{"formula": "GaSc6Sb2", "sg": "P-62m", "xc": "r2SCAN", "relative change in magnetic moment per unit volumetric strain, (dM/M)/(dV/V)": 0.28, "bulk modulus of elasticity [GPa]": 75.2}
{"formula": "IrPtMg2O8", "sg": "Cmmm", "xc": "r2SCAN", "relative change in magnetic moment per unit volumetric strain, (dM/M)/(dV/V)": 0.29, "bulk modulus of elasticity [GPa]": 152}
{"formula": "VWPt6", "sg": "P-6m2", "xc": "r2SCAN", "relative change in magnetic moment per unit volumetric strain, (dM/M)/(dV/V)": 2.04, "bulk modulus of elasticity [GPa]": 276}
{"formula": "CoFe4SiB2", "sg": "I4/mcm", "xc": "r2SCAN", "relative change in magnetic moment per unit volumetric strain, (dM/M)/(dV/V)": 1.05, "bulk modulus of elasticity [GPa]": 209}
{"formula": "Rh5Mn4Mg", "sg": "P4/mmm", "xc": "r2SCAN", "relative change in magnetic moment per unit volumetric strain, (dM/M)/(dV/V)": 0.40, "bulk modulus of elasticity [GPa]": 166}
{"formula": "Mn3Fe2WP6O24", "sg": "P1", "xc": "r2SCAN+U", "relative change in magnetic moment per unit volumetric strain, (dM/M)/(dV/V)": 0.09, "bulk modulus of elasticity [GPa]": 91.5}
{"formula": "InCo2Ti2", "sg": "P4/mbm", "xc": "r2SCAN", "relative change in magnetic moment per unit volumetric strain, (dM/M)/(dV/V)": 3.80, "bulk modulus of elasticity [GPa]": 130}
{"formula": "Co7Er2B3", "sg": "P6/mmm", "xc": "r2SCAN", "remark": "4f moments left out", "relative change in magnetic moment per unit volumetric strain, (dM/M)/(dV/V)": 1.09, "bulk modulus of elasticity [GPa]": 197}